When BaMg2S3 (Immm) is calculated with the RPA on formation and cohesion (on r²SCAN's orbitals), the RPA cohesive energy is 4.08 eV atom⁻¹ and the RPA-calculated E_form is -1.96 eV atom⁻¹.